{"formula": "GdNbO4(110) surface", "sg": "C2/c", "case": "9.6 Å slab", "xc": "r²SCAN", "net moment [μB/atom]": 1.2}
{"formula": "SrAg8Ga4", "sg": "P-1", "case": "Li substitutional on Ag (LiAg) (10-fold site), substitution level 1/16", "xc": "GGA-PBEsol", "density of states within about 0.4 eV of the Fermi level [states/eV per atom]": 0.305}
{"formula": "ZrPdNiSn", "sg": "F-43m", "case": "(110) surface, 6.8 Å film", "xc": "HSE", "remark": "doubtful: it includes the strain energy of another functional's geometry", "surface energy [J/m2]": 1.5}
{"formula": "AgZnVO4", "case": "(100) film, about 8 Å thick, with S for the outermost O", "xc": "LDA", "calculated band gap [eV]": 1.4}
{"formula": "MoNi7", "sg": "P-6m2", "case": "neutral Ni vacancy (VNi) (site 3 of 3), periodic cell with 24 atoms", "xc": "mBEEF", "density of states within about 0.4 eV of the Fermi level [states/eV per atom]": 1.379}
{"formula": "BaCaO2", "sg": "P4/mmm", "xc": "r²SCAN", "volume [Å³/atom]": 18}
{"formula": "MnTeMoO6", "sg": "P2_12_12", "case": "two-dimensional (2D) nanosheet, 2 monolayers", "xc": "HSE03", "remark": "not the ground state", "electron affinity [eV]": 4.7}
{"formula": "Mg2Cd3S5", "sg": "R-3m", "case": "(11-20) surface, 5.6 Å film", "xc": "GGA-PBEsol", "surface energy [J/m2]": 0.9}
{"formula": "δ3-MoN", "case": "Pd substitutional on Mo (PdMo) (site 1 of 2), substitution level 1/16", "xc": "LDA", "density of states within about 0.4 eV of the Fermi level [states/eV per atom]": 0.407}
{"formula": "KCoCl3", "case": "(10-10) film, about 12 Å thick (on the ordered crystal's own axes), with Rb for the outermost K", "xc": "r²SCAN", "largest spin moment on one atom [μB]": 2.611}
{"formula": "Ca6IrAg5", "sg": "C2/m", "case": "Pd substitutional on Ag (PdAg) (next to 8 Ca), substitution level 1/15", "xc": "GGA-PBEsol", "density of states within about 0.4 eV of the Fermi level [states/eV per atom]": 0.536}
{"formula": "SrCaMo2O8", "sg": "I-4m2", "case": "W substitutional on Mo (WMo) (site 1 of 2), substitution level 1/8", "xc": "r²SCAN", "remark": "doubtful: two programs disagree under PBEsol", "substitution energy [eV]": -0.7}
{"formula": "Sc4Pt2AgZn", "sg": "R-3m", "case": "neutral Zn vacancy (VZn), periodic cell with 32 atoms", "xc": "GGA-PBEsol", "density of states within about 0.4 eV of the Fermi level [states/eV per atom]": 0.729}
{"formula": "Zr4SiGe7", "sg": "Cm", "xc": "r2SCAN+SOC", "volume [Å³/atom]": 18}
{"formula": "MgScPd6", "sg": "P4/mmm", "xc": "AM05", "density of states within about 0.4 eV of the Fermi level [states/eV per atom]": 0.835}
{"formula": "Au7In6Sb2", "sg": "P-3m1", "xc": "HISS", "calculated band gap [eV]": 0.0}